Computed values

formula & space group & system & method & median free path of the heat carriers [nm] & median group velocity vg of the heat carriers [km s⁻¹] & median phonon lifetime (heat-carrying modes) [ps] \\
\hline
CuFeAlO4 & P4122 & at 300 K & r2SCAN+U & 38 & 3.7 & 9.3 \\
FeSc2SnO6 & P1 & at 300 K & r2SCAN+U & 53 & 3.5 & 12 \\
LiBeN & P21/c & at 300 K & r²SCAN & 28 & 5.4 & 4.2 \\
triclinic CrF8In2Ti & P-1 & calculated at 300 K & r2SCAN+U+rVV10 & 1.7 & 2.2 & 0.64 \\
orthorhombic F2S3SnSr2 & Pnma & calculated at 600 K & r²SCAN & 13 & 2.4 & 4.1 \\
MgMnO3 ilmenite & - & calculated at 600 K & r2SCAN+U & 22 & 4.6 & 4.4 \\
stannite Cu2S4SiZn & - & calculated at 300 K & r²SCAN & 180 & 2.9 & 47 \\
La3CuSiSe7 & P63 & at 300 K & r2SCAN+rVV10 & 37 & 2.1 & 18 \\
orthorhombic AuRb3Si4 & Pmmn & calculated at 300 K & r²SCAN & 12 & 1.5 & 6.8 \\
orthorhombic BaO5Y2Zn & Pnma & calculated at 300 K & r²SCAN & 34 & 2.9 & 10 \\
rhombohedral BiNi2O6Sc & R3 & calculated at 300 K & r2SCAN+U & 110 & 3.1 & 30 \\
rhombohedral AuO2Sc & R-3m & calculated at 300 K & r²SCAN & 42 & 2.9 & 14 \\
trigonal Al2Mg2S2Se3 & P-3m1 & calculated at 600 K & r2SCAN+rVV10 & 17 & 2.6 & 6.6 \\
YCuTe2 & P3m1 & at 300 K & r2SCAN+rVV10 & 53 & 1.9 & 25 \\
trigonal Bi2CaO6 & P-31m & calculated at 300 K & r²SCAN & 36 & 2.3 & 14 \\
orthorhombic InS4ScZn & Imma & calculated at 600 K & r²SCAN & 59 & 2.8 & 17 \\